Computed values

rev-vdW-DF2//r2SCAN+rVV10 gives the removal of one surface atom as GeBr(g) on mixed H/Br-terminated Ge(110), made from the one-H-per-top-Ge-atom surface by replacing 8.8 H per nm² with Br (A = 1.36 nm² per surface cell) (remark: not checked against measurements; a rebuilt layer, which a real surface needn't reach; an upper bound) a lowest removal energy found among the sites, with any ligands supplied by the surface of 3.23 eV.

r2SCAN+rVV10 gives the removal of one surface atom as SiBr2(g) on initially clean Si(111)-(2×2) adatom–rest-atom surface after adsorption of 7.8 Br atoms per nm² (A = 1.53 nm² per surface cell) (remark: not checked against measurements; a rebuilt layer, which a real surface needn't reach; an upper bound) a lowest removal energy found among the sites, with any ligands supplied by the surface of 3.95 eV.

RPBE//r2SCAN+rVV10 gives the removal of one surface atom as RuBr3(g) on Ru(10-10) slab, initially bare, with Br surface coverage of 6.5 atoms per square nanometre (A = 0.92 nm² per surface cell) (remark: not checked against measurements; an upper bound; its electronic state is in doubt; r2SCAN+rVV10's magnetism here may be an artefact) a lowest removal energy found among the sites, with any ligands supplied by the surface of 5.59 eV.

r2SCAN+rVV10 gives the removal of one surface atom as H2O(g) on initially bare m-WO3(001) after adsorption of 3.7 HCl/nm² (A = 1.08 nm² per surface cell) (remark: not checked against measurements; an upper bound) a lowest removal energy found among the sites, with any ligands supplied by the surface of 2.38 eV.

r2SCAN+rVV10 gives the removal of one surface atom as CH4(g) on initially unpassivated 4H-SiC(11-20) with 18.6 nm⁻² adsorbed H (A = 1.07 nm² per surface cell) (remark: not checked against measurements; a rebuilt layer, which a real surface needn't reach; an upper bound) a lowest removal energy found among the sites, with any ligands supplied by the surface of 3.68 eV.

RPBE//r2SCAN+rVV10 gives the removal of one surface atom as PBr3(g) on initially bare InP(110), after adsorbing 12.2 Br per nm² (1.47 nm² cell) (remark: not checked against measurements; a rebuilt layer, which a real surface needn't reach; an upper bound) a lowest removal energy found among the sites, with any ligands supplied by the surface of 1.52 eV.

rev-vdW-DF2//r2SCAN+rVV10 gives the removal of one surface atom as TaO2(g) on cubic TaN(100), initially unterminated, after 1.3 N/nm² were exchanged for 2 O each (A = 0.77 nm² per surface cell) (remark: not checked against measurements; a rebuilt layer, which a real surface needn't reach; an upper bound; r2SCAN+rVV10's magnetism here may be an artefact; the starting surface has a lower form) a lowest removal energy found among the sites, with any ligands supplied by the surface of 9.55 eV.

RPBE//r2SCAN+rVV10 predicts that the removal of one surface atom as SrCl2(g) on bare tetragonal SrTiO3(001), SrO-ended, after 5.0 O per nm² were each replaced by 2 Cl (A = 1.21 nm² per surface cell) (remark: not checked against measurements; a rebuilt layer, which a real surface needn't reach; an upper bound) has a lowest removal energy found among the sites, with any ligands supplied by the surface of 1.95 eV.